Al2 O12 Se4 Zn1 (Pc) was studied in HSE06, where its calculated energy band gap equals 5.44 eV. Within HSE06, F1 La3 Mo4 O16 (P-1) is found to have a calculated energy band gap of 5.09 eV. Cs2NpTa3O12 (R-3m) was studied in HSE06, where its calculated energy band gap equals 2.45 eV. Co6 Ga5 Zn1 (Cmmm) was studied in r2SCAN, where its calculated energy band gap equals 0.00 eV. Ca4 Mn4 O11 (P2_1) was studied in HSE06, where its calculated energy band gap equals 2.47 eV. Within HSE06, Ba1 Cl2 F2 Sr1 (P4mm) is found to have a calculated energy band gap of 6.88 eV. ordered Ba0.5Ca0.5Te (I4_1/amd) was studied in HSE06, where its calculated energy band gap equals 2.31 eV. Within HSE06, Fe1 Ga1 P1 Sr1 (P4/nmm) is found to have a calculated energy band gap of 0.00 eV. Within r2SCAN, Ag1 Au1 Ti2 (Pmma) is found to have a calculated energy band gap of 0.00 eV. Ge1 La1 S1 Y1 (R3m) was studied in HSE06, where its calculated energy band gap equals 0.00 eV. Within HSE06, Na4CrIr3S8 (R-3m) is found to have a calculated energy band gap of 2.10 eV. Within HSE06, K3USb2Se6 (C2/m) is found to have a calculated energy band gap of 1.09 eV. Within HSE06, Na3In2RhO6 (C2/m) is found to have a calculated energy band gap of 3.21 eV. At5 Co1 Gd4 (P-1) was studied in HSE06, where its calculated energy band gap equals 0.27 eV. Cd1 H6 Na4 (Cc) was studied in HSE06, where its calculated energy band gap equals 5.13 eV. C10H8Br4CdN2 (P21/c) was studied in HSE06, where its calculated energy band gap equals 4.27 eV.